Calculated properties

Formula; Case; Method; Remark; Result
(101) surface of α-cristobalite SiO2 with 4.9 Q³ silanols/nm²; band of the torsion of OH bonded to Si (one mode per cell) at the reacting site after the step O-H* + HfCp(NMe2)3 → O-Hf(C5H5)(NMe2)2* + HNMe2, 1.6 nm² surface cell; r2SCAN+rVV10; "not checked against measurements; the product may have lower forms"; IR intensity per cell with the field normal to the surface 1.4 km/mol
amorphous Si3N4 with 4.3 F and 4.3 NH per nm²; "band of the Si-F stretch of F bonded to Si (mixed with the Si-N stretch of NH bonded to two Si; motion of the slab's own bonds; the higher in wavenumber of 2 such; 2 modes per cell), 1.2 nm² surface cell"; PBEsol; "not checked against measurements; one small patch, and a learned potential made the glass"; IR intensity per cell with the field normal to the surface 120 km/mol
otherwise hydrogen-terminated Si(110) surface; band of the Si-H stretch of SiH bonded to three Si (3 modes per cell) at the reacting site after the step SiHCl3(g) → SiHCl2* + Cl* (at two bonded surface atoms (bare Si and bare Si)), 1.3 nm² surface cell; r2SCAN+rVV10; "not checked against measurements; this method's intensities are noisy on Si and Ge, and weak ones by twofold or more; the product may have lower forms"; IR intensity per cell with the field normal to the surface 15 km/mol
AlN(10-10) surface with each top-layer Al capped by one NH2 and each top-layer N by one H; band of the N-H stretch of hydrogen-bonded NH bonded to Al and Hf (one mode per cell) at the reacting site after the step N-H* + HfCl4 → N-HfCl3* + HCl, 0.9 nm² surface cell; PBEsol; "not checked against measurements; the product may have lower forms; rough, from few k-points"; per-cell infrared absorption intensity summed over x and y in the surface plane 1700 km/mol